First-principles data

Compound	Space group	Theory	Volume [Å³ per atom]
ordered Zn$_{0.5}$Cd$_{0.5}$O$_2$	P2$_1$/c	HSE06	11
FeCsI$_3$	C2/m	r2SCAN	44
CaSb	P6$_3$/mmc	HSE06	33
Mg$_4$SrO$_5$	C2/m	rigid-ion Morse (force field)	11
Cd2Si2P3As	C2	PBEsol	22
SrAl2Ge2O8	P-3	r2SCAN	15
Rh$_2$Mo	Pnma	PBEsol	14
RuMo$_2$VCN	Imm2	PBEsol	11